crystal & space group & theory & remark & In3GaTe2Se2–Al3GaTe2Se2 mixing energy (C2 endmembers as reference) [meV/atom] \\
\hline
monoclinic ordered Al0.25In0.5Ga0.25Te0.5Se0.5 & C2 & DFT-LDA & doubtful: it includes the strain energy of another functional's geometry & 57.91 \\